{"formula": "CuAgK2F6", "sg": "P2_1/c, No. 14", "xc": "r²SCAN", "density [g/cm3]": 4.15, "E_coh per atom [eV atom⁻¹]": 3.62}
{"formula": "Cr2MnBaO8", "sg": "C2/m, No. 12", "xc": "r²SCAN", "density [g/cm3]": 3.90, "E_coh per atom [eV atom⁻¹]": 5.18}
{"formula": "Fe2Li5H13", "sg": "R-3, No. 148", "xc": "PBE", "density [g/cm3]": 1.94, "energy above the convex hull of competing phases [meV per atom]": 98, "E_coh per atom [eV atom⁻¹]": 2.53}
{"formula": "Cr2Li9N7", "sg": "P1, No. 1", "xc": "r²SCAN", "density [g/cm3]": 2.46, "energy above the convex hull of competing phases [meV per atom]": 56, "E_coh per atom [eV atom⁻¹]": 3.75}
{"formula": "SnCaTl2Te4", "sg": "I-42m, No. 121", "xc": "r2SCAN+rVV10", "density [g/cm3]": 6.66, "energy above the convex hull of competing phases [meV per atom]": 44, "E_coh per atom [eV atom⁻¹]": 3.22}
{"formula": "ZnSmSi", "sg": "P6_3/mmc, No. 194", "xc": "r²SCAN", "density [g/cm3]": 6.59, "energy above the convex hull of competing phases [meV per atom]": -61, "electronic DOS g(E_F) [per eV per atom]": 0.49}
{"formula": "Co3LiCs2F12", "sg": "R-3m, No. 166", "xc": "r²SCAN", "density [g/cm3]": 4.19, "energy above the convex hull of competing phases [meV per atom]": -33, "E_coh per atom [eV atom⁻¹]": 4.10}
{"formula": "PtBaTeO6", "sg": "P312, No. 149", "xc": "PBE", "density [g/cm3]": 6.44, "energy above the convex hull of competing phases [meV per atom]": -67, "E_coh per atom [eV atom⁻¹]": 4.58}